Computed values

compound & space group & case & functional & remark & result \\
\hline
hydroxylated α-cristobalite SiO$_{2}$(101) with 4.9 single silanols per nm² & - & reaction O-Cu(dmap)* + H2O → O-Cu(OH)* + Hdmap (co-reactant's ligand exchange; following O-H* + Cu(dmap)2 → O-Cu(dmap)* + Hdmap; the grafted Cu is bonded to one O and one OH of the surface; dmap = 1-dimethylamino-2-propoxo), lateral cell area of 1.63 nm² & RPBE//r²SCAN+rVV10 & r2SCAN+rVV10 missed its lab check on barriers; the reference surface relaxed to a lower form & E$_{a}$ from the adsorbed state 0.90 eV; ΔE$_{TS}$ with reactants at infinite separation as reference 0.52 eV; reverse activation barrier measured from the adsorbed final state 0.48 eV; overall activation energy, largest rise from any state to a later one, with desorption included 0.96 eV \\
InGaZnO$_{4}$ (amorphous, surface OH: 6.9 nm⁻²) & - & band of the bend of OH bonded to Ga and In (the higher in wavenumber of 2 such; one mode per cell) at the reacting site after the step O-H* + HfCl4 → O-HfCl3* + HCl, A$_{cell}$ = 1.2 nm² & DFT-PBEsol & not checked against measurements; one small patch, and a learned potential made the glass; the product may have lower forms & I$_{IR}$ per cell (E ⊥ surface) 5.0 km/mol \\
thermal ALD of Ni2Al3 on Al-terminated Ni2Al3(10-11) from NiCp(NO), then Al(CH3CH(CH2)CH3)3 & - & doses: 10 Pa for 2 s then 100 Pa for 10 s, with 5 s purges & a mean-field microkinetic model on rev-vdW-DF2 (worse than guessing on published processes) & this model missed its lab check; growth from the precursor alone may be false; the model has no sink for the precursor's carbon, so any that stays limits growth; no growth of Ni2Al3, with solid C favoured; that may be false, as this functional puts deposition too far uphill; the co-reactant alone keeps depositing its own metal & net Al loading per cycle at T = 200 °C 0.00 atoms/nm²; net Ni loading per cycle at T = 200 °C 0.00 atoms/nm²; net Al loading per cycle at T = 300 °C 0.00 atoms/nm²; net Ni loading per cycle at T = 300 °C 0.00 atoms/nm²; net Al loading per cycle at T = 400 °C 0.00 atoms/nm²; net Ni loading per cycle at T = 400 °C 0.00 atoms/nm² \\
monoclinic ZrO$_{2}$ & P2$_{1}$/c & Vac$_{\mathrm{O}}$–La$_{\mathrm{Zr}}$, lowest-energy structure taken separately for each charge & hybrid DFT (HSE06) & not checked against measurements & relaxation volume for q = -1, E$_{F}$ at the VBM 9.1 Å³; defect relaxation volume in charge state -1 at E$_{F}$ = E$_{CBM}$ 9.6 Å³; formation energy shift per percent of tensile biaxial (001) strain, q = -1, at E$_{F}$ = E$_{V}$ -193 meV/%; formation energy change per unit tensile strain under [100] uniaxial stress, q = -1, E$_{F}$ at the valence band maximum -75 meV/% \\